Calculations on RhGe<sub>2</sub> (I4/mcm, tetragonal) with PET-OMAD-S (machine-learned potential) yield a bulk modulus of 140 GPa. Calculations on AuZn3 (Pm-3m) with PET-OMat-S (machine-learned potential) yield a bulk modulus of 90 GPa. Calculations on Ni3Zn2Al (Cmmm) with GGA-PBEsol yield a bulk modulus of 173 GPa. With HSE, we obtain for Ca2La4Sn2CN (I4/mmm) a bulk modulus of 67 GPa. Calculations on ScPtNiSn (F-43m, cubic) with PET-OMat-S (machine-learned potential) yield a bulk modulus of 133 GPa. With PET-OMat-S (machine-learned potential), we obtain for YSc<sub>2</sub>AlN<sub>4</sub> (Cmmm, orthorhombic) a bulk modulus of 186 GPa. With GGA-PBEsol, we obtain for Y3Cu2PdIn3 (P-62m) a bulk modulus of 91 GPa. With MACE-MPA-0 (machine-learned potential), we obtain for BaPdAgCd (R3m) a bulk modulus of 36 GPa. With HSE, we obtain for Cs<sub>2</sub>AgF<sub>5</sub> (P4/mmm, tetragonal) a bulk modulus of 16 GPa. Calculations on Li<sub>2</sub>TiF<sub>6</sub> (P-31m, trigonal) with GGA-PBEsol yield a bulk modulus of 61 GPa. With GGA-PBEsol, we obtain for La<sub>3</sub>Se<sub>2</sub>SF<sub>3</sub> (R32, rhombohedral) a bulk modulus of 90 GPa. Calculations on PdNi<sub>3</sub>Si<sub>2</sub> (P4mm, tetragonal) with MACE-MPA-0 (machine-learned potential) yield a bulk modulus of 179 GPa. Calculations on Y4Sb3As (Pm-3m) with GGA-PBEsol yield a bulk modulus of 69 GPa. With GGA-PBEsol, we obtain for Rb<sub>2</sub>PbI<sub>4</sub> (C2/m, monoclinic) a bulk modulus of 12 GPa. Calculations on Ag<sub>2</sub>HgGeS<sub>2</sub>Te<sub>2</sub> (C2, monoclinic) with GGA-PBEsol yield a bulk modulus of 46 GPa. With GGA-PBEsol, we obtain for CaAl<sub>2</sub>Te<sub>4</sub> (P4/nbm, tetragonal) a bulk modulus of 31 GPa. With CAM-B3LYP, we obtain for Mg<sub>2</sub>PbSiAs<sub>4</sub> (I-4, tetragonal) a bulk modulus of 58 GPa. Calculations on Ta3Mo2 (R-3m) with GGA-PBEsol yield a bulk modulus of 238 GPa. Calculations on Ga5N4P (Imm2) with GGA-PBEsol yield a bulk modulus of 154 GPa. With HSE06+D3(BJ), we obtain for C<sub>6</sub>N<sub>6</sub>O<sub>3</sub> (P6<sub>3</sub>/m, hexagonal) a bulk modulus of 9 GPa. With MACE-MPA-0 (machine-learned potential), we obtain for ScTiFe<sub>2</sub>Re<sub>2</sub> (Imm2, orthorhombic) a bulk modulus of 184 GPa. With GGA-PBEsol, we obtain for BaSrGa (F-43m, cubic) a bulk modulus of 21 GPa. Calculations on Ta<sub>2</sub>TiW<sub>3</sub> (Cmmm, orthorhombic) with MACE-MPA-0 (machine-learned potential) yield a bulk modulus of 245 GPa. Calculations on Sr<sub>2</sub>RhZn (R3m, rhombohedral) with GGA-PBEsol yield a bulk modulus of 26 GPa.